First-principles data

At the r2SCAN+rVV10 level, the band of the O-H stretch of weakly hydrogen-bonded OH bonded to Hf and Si (one mode per cell) at the reacting site after the step O-HfCl3* + tBuOH → O-HfCl2(OtBu)* + HCl (earlier: HfCl4 binds at O-H and loses Cl as HCl) on hydroxylated α-cristobalite SiO2(101) (single silanols, 4.9 OH/nm²) (1.6 nm² cell) (remark: not checked against measurements; the product may have lower forms) shows an IR intensity per cell with the field normal to the surface of 2.0 km/mol. According to rev-vdW-DF2, the band of the symmetric stretch of H bonded to B and Ru (the lower in wavenumber of 2 such; one mode per cell) at the reacting site after the step BH3 → BH2* + H* on clean Ru(0001) surface (1.0 nm² cell) (remark: not checked against measurements; the product may have lower forms) has an IR intensity per cell with the field normal to the surface of 0.0 km/mol. At the r2SCAN+rVV10 level, the band of the Si-H stretch of SiH bonded to three Si (4 modes per cell) at the reacting site after the step SnCl4(g) → SnCl3* + Cl* (at two bonded surface atoms (bare Si and bare Si)) on otherwise hydrogen-covered silicon (110) face (1.3 nm² cell) (remark: not checked against measurements; the product may have lower forms) shows an IR intensity per cell with the field normal to the surface of 13 km/mol. According to r2SCAN+rVV10, the band of the wag of NH2 bonded to two Hf (mixed with the twist of NH2 bonded to two Hf; 3 modes per cell) at the reacting site before the step N-H* + HfCl4 → N-HfCl3* + HCl on aminated monoclinic HfO2(001), with 3.8 bridging NH2 and 3.8 bridging OH per nm² (1.1 nm² cell) (remark: not checked against measurements) has an IR intensity per cell with the field normal to the surface of 2.1 km/mol. At the r2SCAN+rVV10 level, the band of the symmetric N-H stretch of NH2 bonded to Hf (one mode per cell) at the reacting site before the step N-Hf(NH2)(NEtMe)2* + NH3 → N-Hf(NH2)2(NEtMe)* + HNEtMe (earlier: Hf(NEtMe)4 binds at N-H and loses NEtMe as HNEtMe, then NH3 replaces the grafted group's NEtMe with NH2, releasing HNEtMe) on (0001) face of beta-Si3N4 carrying 6.0 NH2 sites and 6.0 NH sites per nm² (1.5 nm² cell) (remark: not checked against measurements) shows an IR intensity per cell with the field normal to the surface of 1.1 km/mol.